Calculated properties

AlAu (P2₁/m, No. 11), N at a vacancy of Au near Au on Al's site, replacing one 2e Al atom whose nearest neighbor is Au at 2.61 Å, cell with β = 92°
functional: GGA-PBEsol
remark: not checked against measurements; may depend on the cell's size
formation energy relative to that of interstitial N next to a vacancy of Al, vacancy on the 2e Al site whose nearest neighbor is Au at 2.61 Å: -1.15 eV